DFT results

1. InGaZnO₄ in a low-density amorphous state at 5.24 g/cm³, O atom (neighbours Ga at 1.91 Å (which has 4 O), Zn at 1.92 Å (4 O), Ga at 1.94 Å (4 O), Zn at 2.43 Å (4 O); 2.71 Å from the defect) at an O vacancy (charge +2; the missing O was bonded to 2 In and 2 Zn; nearest metals In at 2.0 Å, Zn at 2.2 Å, Zn at 2.3 Å, Ga at 3.4 Å and Ga at 3.8 Å): r2SCAN ΔSCF (remark: not checked against measurements; a learned potential made the glass; includes a lasting rearrangement of the glass; without the cell's charged background, about 0.2 eV higher per unit of positive charge) O 1s core-level binding energy shift relative to the O average in the defect-free film 0.81 eV